Calculated properties

Al2Ta3 [P4/mbm, #127] was studied in DFT-PBEsol, where its elastic stiffness coefficient c33 equals 279.7 GPa, its elastic stiffness coefficient c44 equals 142.4 GPa, its polycrystalline Poisson's ratio ν (Hill average) equals 0.240, its isotropic aggregate V_P equals 5.326 km/s, its polycrystalline transverse sound velocity equals 3.114 km/s and its elastic-constant Debye temperature T_D equals 403.4 K.
Within DFT-PBEsol, Ge3S4Sn3Te2 [Cm, #8] is found to have an elastic-constant Debye temperature T_D of 224.3 K.
Within mBEEF, Ba4MgSe5 [R-3m, #166] is found to have a calculated minimum direct band gap of 2.944 eV.
Within optB88-vdW, ordered MgS0.8Se0.2 [R3m, #160] (remark: doubtful: it includes the strain energy of another functional's geometry) is found to have a ΔE_f of -1.60 eV per atom.
Ba2O7Ta2 [C2/m, #12] was studied in PET-OMAD-S (machine-learned potential) (remark: without LO-TO splitting), where its highest-frequency Γ mode without LO–TO splitting equals 856 cm-1.
IrRu [C2/m, #12] was studied in vdW-DF-C09, where its D(E) averaged from about 0.4 eV below to about 0.4 eV above E_F equals 0.954 states/eV per atom and its ΔE_mix vs. P63/mmc Ru and P63/mmc Ir equals -78.36 meV/atom.
Ca4GeS5 [I4, #79] was studied in vdW-DF-cx, where its directional harmonic mean hole mass ⟨1/m_h*⟩⁻¹ equals 0.519 mₑ.
Within r²SCAN+rVV10, AsBaCoO6 [P312, #149] is found to have a directional harmonic mean hole mass ⟨1/m_h*⟩⁻¹ of 1.633 mₑ and a max. atomic spin moment m_s of 1.334 Bohr magnetons.
Within DFT (LDA), GaLaSi [C2/m, #12] is found to have a mean atomic volume of 21.1 Å3/atom.
Se2Ti [P4_2/mnm, #136] was studied in GFN1-xTB (tight binding) (remark: doubtful: it relaxed to a cell whose proportions differ from the given one's by over 8%), where its D(E) averaged from about 0.2 eV below to about 0.2 eV above E_F equals 1.508 states/eV per atom.
Within PET-MAD-S 1.6 (machine-learned potential), Hg2MgSTe2 [Cm, #8] is found to have a lowest Γ-point phonon frequency excluding acoustic modes (imaginary reported as negative) of 20.44 cm-1, a lattice thermal conductivity (κ_xx + κ_yy + κ_zz)/3 at 300 K of 0.770 W/(m·K) and a Tr(κ_L)/3 at 300 K with zero isotopic mass variance of 0.774 W/(m·K).
BeTe [F-43m, #216] was studied in MS1, where its mean atomic volume equals 22.5 Å3/atom.